Q: What does DFT (PBEsol) give for BaMgAsBr (P4/nmm) (+1% biaxial strain in the (110) plane)?
A: The volume is 29 Å^3/atom.

Task: estimate the r2SCAN+rVV10 result for rhombohedral Ni2PdPt3Sb6 (R-3).
Answer: volume 19 Å^3/atom

Q: What does r2SCAN meta-GGA give for monoclinic KSeBiS (Cm)?
A: The volume is 32 Å^3/atom.

Q: What does PET-OMat-S (machine-learned potential) give for orthorhombic CaBi2S4 (Cmcm)?
A: The volume is 26 Å^3/atom.

Q: What does MACE-MPA-0 (machine-learned potential) give for orthorhombic SrMg2Ti2O7 (Imm2) (-1% uniaxial strain along [100])?
A: The volume is 12 Å^3/atom.

Task: estimate the DFT (PBEsol) result for tetragonal YTaGe (P4/nmm).
Answer: volume 21 Å^3/atom

Task: estimate the PET-OMat-S (machine-learned potential) result for trigonal MgCd5Se2Te4 (P3m1).
Answer: volume 34 Å^3/atom

Task: estimate the PET-MAD-S 1.6 (machine-learned potential) result for Cs2NaRhCl6 (Fm-3m).
Answer: volume 27 Å^3/atom

Task: estimate the HSE06 hybrid DFT result for Zn4SSe3 (P3m1) (at 3 GPa).
Answer: volume 21 Å^3/atom

Task: estimate the BLYP result for trigonal Cr6O (P-31m).
Answer: volume 11 Å^3/atom

Q: What does HISS give for hexagonal CsScS2 (P6_3/mmc) (-1.5% uniaxial strain along [1-100])?
A: The volume is 25 Å^3/atom.

Q: What does optB88-vdW give for tetragonal ScRhPt2 (P4/mmm)?
A: The volume is 16 Å^3/atom.

Task: estimate the DFT (PBEsol) result for cubic Ba3GeO5 (P-43m).
Answer: volume 19 Å^3/atom

Q: What does HSE06 hybrid DFT give for In5Si (P2/m)?
A: The volume is 25 Å^3/atom.

Task: estimate the SevenNet-l3i5 (machine-learned potential) result for orthorhombic InBiO4 (Cmmm) (-0.75% biaxial strain in the (001) plane).
Answer: volume 14 Å^3/atom

Task: estimate the r2SCAN+D3(BJ) result for trigonal NbTiS3Te (P3m1).
Answer: volume 21 Å^3/atom